DFT results

Compound  Symmetry  Theory  Remark  Result
CaCrP2O7  P-1, triclinic  Boltzmann equation in r2SCAN+U  without scattering by spins  ratio of maximum to minimum directional lattice thermal conductivity at 300 K from the Boltzmann transport equation with r2SCAN+U 1.95; smallest principal value of the lattice thermal conductivity tensor at 300 K from the Boltzmann transport equation with r²SCAN+U 1.66 W/m·K; r2SCAN+U direction-averaged lattice thermal conductivity κL at 300 K 2.40 W/m·K
Ca4MnFe3O10  P21/c, monoclinic  Boltzmann equation in r2SCAN+U  without scattering by spins  ratio of maximum to minimum directional lattice thermal conductivity at 300 K from the Boltzmann transport equation with r2SCAN+U 1.16; lattice thermal conductivity along the least conductive direction at 300 K (r2SCAN+U) 3.61 W/m·K; κl,avg (300 K, phonon BTE, r2SCAN+U) 3.94 W/m·K
VB2O4  C2/c, monoclinic  Boltzmann equation in r2SCAN+U  without scattering by spins  ratio of maximum to minimum directional lattice thermal conductivity at 300 K from the Boltzmann transport equation with r2SCAN+U 1.46; smallest principal value of the lattice thermal conductivity tensor at 300 K from the Boltzmann transport equation with r²SCAN+U 35.11 W/m·K; r2SCAN+U direction-averaged lattice thermal conductivity κL at 300 K 41.99 W/m·K
FeVMoO7  P-1, triclinic  Boltzmann equation in r2SCAN+U  without scattering by spins  ratio of maximum to minimum directional lattice thermal conductivity at 300 K from the Boltzmann transport equation with r2SCAN+U 1.70; smallest principal value of the lattice thermal conductivity tensor at 300 K from the Boltzmann transport equation with r²SCAN+U 1.17 W/m·K; κl,avg (300 K, phonon BTE, r2SCAN+U) 1.54 W/m·K; orientationally averaged lattice contribution to the thermal conductivity for a crystallite size of 20 nm at 300 K (DFT+U, r2SCAN functional) 1.31 W/m·K